r2SCAN+rVV10 gives Bi-IV (Cmce) an E_form of 0.1 eV per atom.

r2SCAN gives Li₃PuTi₂Se₆ (C2/m) an E_form of -1.5 eV per atom.

r2SCAN predicts that Pd3CdH (Pm-3m) has an E_form of -0.3 eV per atom.

r2SCAN+rVV10 predicts that Co2SbTe2 (P63/mmc) has an E_form of -0.1 eV per atom.

r2SCAN gives AlPO₄ (P6₃mc) an E_form of -2.8 eV per atom. Measurements on AlPO4 (hexagonal, P3121) find a formation enthalpy of -1734 kJ/mol (298.15 K).

r2SCAN+rVV10 gives Ra₄VN₄ (P-1) an E_form of -0.9 eV per atom.

r2SCAN gives TiPt₉Zn₂ (P4/mmm) an E_form of -0.6 eV per atom.

r2SCAN+rVV10 gives Gd(OH)2Cl (Pnma) an E_form of -2.3 eV per atom.

r2SCAN+U predicts that Tl₂Co₃RuF₁₂ (C2/m) has an E_form of -2.2 eV per atom.

r2SCAN predicts that YPdIn₃ (Pnma) has an E_form of -0.6 eV per atom.

r2SCAN predicts that Sc2Ni3Ga5 (Cmc21) has an E_form of -0.6 eV per atom.

r2SCAN predicts that skutterudite SrRu₄Sb₁₂ has an E_form of -0.4 eV per atom.